[PET-OMat-S (machine-learned potential)] CsKCa2As2 (space group P4mm): formation energy = -0.8 eV per atom
[DFT-PBEsol] intermetallic TaMoIrRh (space group Pmmm, orthorhombic): formation energy = -0.4 eV per atom
[r²SCAN+SOC] Ge1 Si1 Y1 (space group P6/mmm, hexagonal): formation energy = -0.5 eV per atom
[PET-OMAD-S (machine-learned potential)] Ir8Li3MgGe4 (iridium lithium magnesium germanide) (space group I4/mmm, tetragonal): formation energy = -0.2 eV per atom
[DFT (LDA)] SnGeO4 (space group Cmmm) (remark: doubtful: it includes the strain energy of another functional's geometry): formation energy = -2.0 eV per atom
[MACE-MPA-0 (machine-learned potential)] As4 Se7 Sn1 (space group P-3m1, trigonal) (remark: doubtful: it includes the strain energy of another functional's geometry): formation energy = -0.1 eV per atom
[hybrid DFT (HSE06)] RuCu3Al3 (space group R3m): formation energy = -0.2 eV per atom
[PBEsol+SOC] intermetallic WAu4 (space group I4/mmm, tetragonal): formation energy = 0.1 eV per atom
[DFT (r2SCAN)] HoCo3B2 (holmium cobalt boride) (space group P6/mmm, hexagonal): formation energy = -0.4 eV per atom
[DFT-PBEsol] intermetallic CaAu4In2Sn (space group R-3m, rhombohedral): formation energy = -0.3 eV per atom
[DFT (r2SCAN)] intermetallic CoNi2Cu3Sn6 (space group P3m1, trigonal): formation energy = 0.0 eV per atom
[DFT-PBEsol] intermetallic PdCu4Mg3Zn (space group Fmm2, orthorhombic): formation energy = -0.2 eV per atom
[PET-OMat-S (machine-learned potential)] Ta3Nb4Ru6 (space group R-3m): formation energy = -0.2 eV per atom
[DFT (r2SCAN)] Co8InSiAl6 (space group Fmmm) (remark: doubtful: it includes the strain energy of another functional's geometry): formation energy = -0.4 eV per atom
[hybrid DFT (HSE06)] intermetallic TaRuCu3Pt (space group Cm, monoclinic), Cm ordered phase, 42% dissimilar pairs (remark: doubtful: it includes the strain energy of another functional's geometry): formation energy = 0.0 eV per atom
[vdW-DF2] BeHg3S4 (beryllium mercury sulfide) (space group I-42m, tetragonal): formation energy = -0.3 eV per atom